First-principles data

| compound | symmetry | functional | result |
|---|---|---|---|
| Lu2RuIr3 | P63/mmc | r²SCAN | theoretical density 16.54 g cm⁻³; energy relative to the most stable decomposition products -6 meV/atom; atomization energy per atom 6.85 eV/atom; density of states at the Fermi level 0.79 per eV per atom |
| PbTe2 | I4/mcm | r2SCAN+rVV10 | theoretical density 7.72 g cm⁻³; energy relative to the most stable decomposition products 51 meV/atom; atomization energy per atom 2.95 eV/atom; density of states at the Fermi level 0.05 per eV per atom |
| hexagonal UFe3B2 (uranium iron boride) | #191 | r²SCAN | theoretical density 10.86 g cm⁻³; energy relative to the most stable decomposition products 60 meV/atom; atomization energy per atom 5.55 eV/atom; density of states at the Fermi level 0.63 per eV per atom |
| NdBi3 | I4/mmm | r2SCAN+rVV10 | theoretical density 10.54 g cm⁻³; energy relative to the most stable decomposition products 86 meV/atom; density of states at the Fermi level 0.57 per eV per atom |
| Sr24Nb15TeO64 | R3m | r²SCAN | theoretical density 4.72 g cm⁻³; energy relative to the most stable decomposition products 81 meV/atom; atomization energy per atom 6.18 eV/atom |
| rhombohedral LuCa2SbO6 | #148 | r²SCAN | theoretical density 6.02 g cm⁻³; energy relative to the most stable decomposition products 27 meV/atom; atomization energy per atom 5.73 eV/atom |
| tetragonal In2SnTe4 (indium tin telluride) | #82 | r2SCAN+rVV10 | theoretical density 5.77 g cm⁻³; energy relative to the most stable decomposition products 94 meV/atom; atomization energy per atom 2.97 eV/atom |
| cubic Hg7Cd24RuTe32 (mercury cadmium ruthenium telluride) | #215 | r2SCAN+rVV10 | theoretical density 6.24 g cm⁻³; energy relative to the most stable decomposition products 49 meV/atom; atomization energy per atom 2.32 eV/atom; density of states at the Fermi level 0.00 per eV per atom |